Simulation summary

We ran r2SCAN on Cu4Al3Te7 (space group No. 5) and found that its magnetization M is 0.00 μB per atom.
We ran r²SCAN+rVV10 on ZnS (space group No. 136) and found that its magnetization M is 0.00 μB per atom.
We ran r2SCAN on K2HF (space group No. 166) and found that its magnetization M is 0.00 μB per atom.
We ran r2SCAN on NaTi2Nb2N5 (space group No. 12) and found that its magnetization M is 0.00 μB per atom.
We ran BEEF-vdW on NaGdOs3Si3 (space group No. 129) (remark: the magnetic order is undecided) and found that its magnetization M is 0.00 μB per atom.
We ran r2SCAN on Heusler Ni2ZrSn and found that its magnetization M is 0.00 μB per atom.
When GdSc23Te12Se24 (space group No. 25) is calculated with r²SCAN+rVV10 (remark: the magnetic order is undecided), the magnetization M is 0.12 μB per atom.
We ran r2SCAN on Re5Al8 (space group No. 139) (remark: the magnetic order is undecided) and found that its magnetization M is 0.16 μB per atom.